DFT results

near-interface oxygen vacancy in a-SiO<sub>2</sub>/a-InGaZnO<sub>4</sub>, structural model 2, within a-SiO<sub>2</sub>, 5.7 Å beyond interface 1, first shell of 2 Si by HSE06 (remark: one site in one model; this method missed its lab check) -> isotropic Si-29 hyperfine coupling constant of the atom with the largest spin density, charge state +1 -251.0 MHz